First-principles data

Formula  Case  Method  Remark  Result
fivefold-coordinated site on ScF3(100)  ligand transfer F* + Hacac → acac* + HF, which hands acac to a top Sc atom (originally bonded to 5 F), periodic surface cell, 1.62 nm² in area  HSE06-D3(BJ)//r2SCAN+rVV10  not checked against measurements  energy of the deepest minimum found relative to the separated reactants -2.18 eV; ΔEr from the lowest-energy bound state found to the separated products 1.26 eV
α-AlF3(11-20)  ligand transfer F* + TiCl4 → Cl* + TiFCl3, which hands Cl to a top Al atom (originally bonded to 5 F), 1.39 nm² cell  rev-vdW-DF2//r2SCAN+rVV10  not checked against measurements  energy of the deepest minimum found relative to the separated reactants -1.35 eV; ΔEr from the lowest-energy bound state found to the separated products 1.43 eV
fluorinated α-Al2O3(0001) with 10.2 F/nm²  ligand transfer F* + GaCl3 → Cl* + GaFCl2, which hands Cl to a top Al atom (originally bonded to 2 O and 2 F), periodic surface cell, 1.37 nm² in area  RPBE//r2SCAN+rVV10  not checked against measurements; the starting site has a lower form  energy of the deepest minimum found relative to the separated reactants -0.24 eV; ΔEr from the lowest-energy bound state found to the separated products 0.82 eV
fluorinated monoclinic ZrO2(-111), with 18.0 F per nm²  ligand transfer F* + HBr → Br* + HF, which hands Br to a top Zr atom (originally bonded to 5 F and 3 O), 1.33 nm² cell  RPBE//r2SCAN+rVV10  not checked against measurements; the starting site has a lower form; the surface is metastable, as it has a lower form  energy of the deepest minimum found relative to the separated reactants 0.60 eV
(01-12) InF3 surface  ligand transfer F* + GeCl4 → Cl* + GeFCl3, which hands Cl to a top In atom (originally bonded to 6 F), periodic surface cell, 1.17 nm² in area  ωB97M-V//r2SCAN+rVV10  not checked against measurements  energy of the deepest minimum found relative to the separated reactants -0.95 eV; ΔEr from the lowest-energy bound state found to the separated products 0.71 eV
fluorinated β-Ga2O3(010), with 11.6 F per nm²  ligand transfer F* + CH3COCl → Cl* + CH3COF, which hands Cl to a top Ga atom (originally bonded to 3 F and 2 O), 1.37 nm² cell  HSE06-D3(BJ)//r2SCAN+rVV10  not checked against measurements; the surface is metastable, as it has a lower form  energy of the deepest minimum found relative to the separated reactants -1.62 eV
(110) MgF2 surface  ligand transfer F* + BCl3 → Cl* + BFCl2, which hands Cl to a top Mg atom (originally bonded to 5 F), periodic surface cell, 1.58 nm² in area  HSE06-D3(BJ)//r2SCAN+rVV10  not checked against measurements  energy of the deepest minimum found relative to the separated reactants -1.28 eV
a-HfOF2  ligand transfer F* + Sn(acac)2 → acac* + SnF(acac), which hands acac to a top Hf atom (originally bonded to 6 F), periodic surface cell, 1.39 nm² in area  HSE06-D3(BJ)//r2SCAN+rVV10  not checked against measurements; one site of one small amorphous model  energy of the deepest minimum found relative to the separated reactants -3.03 eV; ΔEr from the lowest-energy bound state found to the separated products 2.14 eV